Simulation summary

DFT (PBEsol) predicts that ZnAl2Se2S2 in P2 has a Voigt–Reuss–Hill shear modulus of 29.11 GPa, a modulus of elasticity (Hill average) of 73.63 GPa, a highest Gamma-point phonon wavenumber of the calculated cell of 447.7 1/cm, a mixing energy relative to ZnAl2Se4 and ZnAl2S4 in the P-42m structure of 5.210 meV per atom, a ν (Hill average) of 0.265 and a longitudinal wave speed cL in a polycrystal of 4.943 km/s.
LAK gives Ti4PAsBiSb in P2/m (+3% equibiaxial strain in (001), other strain components zero) a DOS within ~0.2 eV of EF of 0.636 states/eV per atom.
N12 predicts that rock-salt PbSe in Fm-3m (-1.2% axial strain in the [111] direction) has a strain energy of 0.658 meV per atom and a longitudinal stress in uniaxial tension (+) or compression (−) of -0.558 GPa.
DFT-LDA predicts that bct Si in I4/mmm (+0.75% uniaxial strain along [001]) has a strain energy of 0.613 meV per atom and a longitudinal stress in uniaxial tension (+) or compression (−) of 1.254 GPa.
r2SCAN meta-GGA gives NaZnSeH in R-3m (-0.75% isotropic strain within the (11-20) plane) (remark: without LO-TO splitting) a maximum zone-center phonon frequency (no LO-TO splitting) of 1689 1/cm.
DFT-LDA predicts that NaAg2Cl3 in I4/mmm has an effective mass of electrons of 0.28 m_0.
r2SCAN meta-GGA predicts that Ba2Cu3S5 in Cmmm (+2% isotropic strain within the (001) plane) has a volume per atom of 25 Å^3/atom.
MACE-MPA-0 (machine-learned potential) predicts that Ba2AlBiO6 in Fm-3m has a volume per atom of 14 Å^3/atom.
DFT (PBEsol) predicts that Sc2GaAlN4 in I-4 (+1.6% isotropic strain within the (001) plane) has a strain energy of 2.058 meV per atom and a mean in-plane stress (negative in compression) of 1.613 GPa.
r2SCAN meta-GGA gives Mg2Pb3S5 in R-3m an effective mass of electrons of 0.37 m_0.
HSE06 hybrid DFT predicts that LiNbO2 in P6_3/mmc (+2.4% equibiaxial strain in (11-20), other strain components zero) has a calculated band gap of 2.2 eV.
r2SCAN meta-GGA gives Ba4BiAsO8 in Cmmm (+0.75% axial strain in the [100] direction) a frequency of the lowest Γ-point optical mode (negative values denote imaginary frequencies) of 17.04 1/cm.
In experiments on Mg0.5Zn0.5O (alloy), the band gap is 4.5 eV (film). HSEsol predicts that ordered Mg0.5Zn0.5O in C2/m (ε = -3% along [010], all other strain components zero) has a calculated band gap of 4.1 eV.
optB88-vdW predicts that Sn4ZrS4Se6 in P3m1 has an E_f of -0.6 eV/atom.
MACE-MPA-0 (machine-learned potential) predicts that Cd2Zn2SeTe3 in P-4m2 has a frequency of the lowest Γ-point optical mode (negative values denote imaginary frequencies) of 29.43 1/cm.
r2SCAN meta-GGA gives AgZnInS3 in Cm an E_f of -0.7 eV/atom.
DFT-LDA predicts that SrSnS2 in R-3m has a volume per atom of 25 Å^3/atom.
HSE06 hybrid DFT predicts that CuZn3Te4 in P-43m (+1% biaxial strain in the (110) plane) (remark: doubtful: the k-mesh, or the interpolation on it, may be too coarse) has a DOS within ~0.2 eV of EF of 0.400 states/eV per atom.
DFT (PBEsol) predicts that GaPbIO6 in P312 (-0.5% isotropic strain within the (0001) plane) (remark: without LO-TO splitting) has a maximum zone-center phonon frequency (no LO-TO splitting) of 669 1/cm.
r2SCAN meta-GGA gives AlBAs2 in P-4m2 (+1.5% equibiaxial strain in (001), other strain components zero) a strain energy of 5.503 meV per atom and a mean in-plane stress (negative in compression) of 3.150 GPa.
rSCAN predicts that ScTiRuFe in F-43m (constrained to the ScZrRuFe lattice) (remark: doubtful) has a calculated band gap of 0.0 eV.
revTPSS gives ordered W0.75Mo0.25C in P-6m2 a volume per atom of 10 Å^3/atom.
DFT (PBEsol) gives CoRh2Pd in I-4m2 (remark: without LO-TO splitting) a maximum zone-center phonon frequency (no LO-TO splitting) of 239 1/cm.
r2SCAN-L predicts that HfTiSe2Te2 in P-3m1 (remark: doubtful: it includes the strain energy of another functional's geometry) has an E_f of -1.0 eV/atom.
r2SCAN meta-GGA gives KTlO2 in R-3m a volume per atom of 16 Å^3/atom.
HISS predicts that PtB in Pnma (constrained to the NiB lattice) has a calculated band gap of 0.0 eV.
DFT (PBEsol) gives Rb2KTcO4 in I-4 a volume per atom of 20 Å^3/atom.
DFT (PBEsol) gives ordered Ti2Si0.5Sn0.5 in C2/m (remark: without LO-TO splitting) a maximum zone-center phonon frequency (no LO-TO splitting) of 305 1/cm.
HSEsol predicts that ZnRuAs in P4/nmm has an incompressibility of 158 GPa.
HSEsol gives ZrSi2N4 in R3m (on the lattice of ZrGe2N4) a calculated direct band gap of 2.871 eV.
DFT (PBEsol) predicts that ordered Cd0.8Hg0.2S in R3m has an incompressibility of 61 GPa.
PBEsol0 predicts that ordered Cd0.6Hg0.4Te in R3m has a calculated band gap of 1.1 eV.